MoBr₂ adsorbed on B-precovered Mo(110) with 23.2 B atoms per nm², cell cross-section 1.12 nm^2; rev-vdW-DF2; shortest adsorbate-to-substrate Mo–B bond distance 2.19 Å; shortest adsorbate-surface Mo-Mo bond length 3.01 Å; shortest adsorbate-to-substrate Br–B bond distance 2.08 Å; maximum Mo-Br bond length within the adsorbate 2.78 Å